palladium silicide [P6̄2m], off-stoichiometric, +0.2 at.% Si | PBEsol + transition-state theory with r²SCAN vibrations (remark: the same calculation in r2SCAN missed its lab check on diffusion in compounds; the vibrations may not be converged with the k-points; the crystal distorts easily, so it may depend on the cell; may be far off, as the crystal is nearly unstable; a lower path may exist) | log10 of the mass-transport (not tracer) diffusion coefficient of whole formula units in cm²/s at 100 °C along the c axis -24.8 | log10 of the mass-transport (not tracer) diffusion coefficient of whole formula units in cm²/s at 300 °C along the c axis -17.1 | log10 of the mass-transport (not tracer) diffusion coefficient of whole formula units in cm²/s at 400 °C along the c axis -15.0